Simulation summary

a Si vacancy near the interface of SiO2 on Si0.75Ge0.25(110) strained to Si, 0.8 Å into the Si0.75Ge0.25 from interface 1, at a site bonded to 1 O + 3 Si / DFT-HSE06 (remark: one site in one model; a charge may be bound only by the small cell) / net spin moment (charge state 0): 0.00 μB / shortest distance across the vacancy, O-Si (charge state 0): 1.62 Å
interstitial H near the SiO₂/GaN(1-100) interface, 5.3 Å into GaN off interface 1, relaxed to 1 N bond(s) at charge +1 and to 3 Ga bond(s) at charge -1 / DFT-HSE06 (remark: one site in one model) / net spin moment (charge state -1): 0.00 μB / length of the H atom's shortest bond, to Ga (charge state -1): 1.765 Å / intrinsic atomic orbital (IAO) charge of the H atom (charge state -1): -0.24 e